## BeSiCS, atomically thin sheet
DFT (PBE) results
remark: doubtful
ionization energy: 4.89 eV

## PtO₂, atomically thin sheet
DFT (r2SCAN) results
ionization energy: 7.33 eV

## Ti₂N₂FBr, atomically thin sheet, in-plane strain: +1%, biaxial
RPBE results
remark: doubtful
ionization energy: 6.38 eV

## GeS, atomically thin sheet
HSE06@PBE results
ionization energy: 4.80 eV

## MoSe2, sheet
HSE06@PBE results
ionization energy: 5.44 eV

## CaCl₂, atomically thin sheet, in-plane strain: +2.4%, biaxial
DFT (r2SCAN) results
ionization energy: 8.44 eV

## SnZr₂S₆, atomically thin sheet
HSE06@PBE results
ionization energy: 7.23 eV

## ScSbSeTe2, sheet, -0.5% uniaxial strain along a shortest lattice vector
hybrid DFT (HSE06) results
remark: doubtful
ionization energy: 6.22 eV